Computed values

| Compound | Symmetry | System | Theory | Remark | Result |
|---|---|---|---|---|---|
| Ga3AlAs3Sb | Cm | -0.8% uniaxial strain along [001] | r2SCAN | - | maximum first-shell As–neighbour separation r_max 2.490 Å; average transverse strain 0.182 % |
| WMoGe₂Si₂ | Cm, no. 8 | - | SevenNet-l3i5 (machine-learned potential) | - | GH 83.90 GPa; E_Hill 221.2 GPa; Poisson's ratio (Hill) 0.318; vL (polycrystal) 5.871 km/s; speed of sound (shear waves, polycrystal) 3.031 km/s; Debye temperature from elastic constants 413.5 K |
| IrS2 | P-3m1 | - | r2SCAN | doubtful: it includes the strain energy of another functional's geometry | E − E(Pnma) 149.4 meV/atom |
| ordered Cs₀.₅Rb₀.₅ | P4/mmm, no. 123 | - | PBE | - | density of states N(E) averaged over approximately EF ± 0.2 eV 0.985 states/eV per atom; mean magnitude of the group velocity on the Fermi surface 4.555 10⁵ m/s |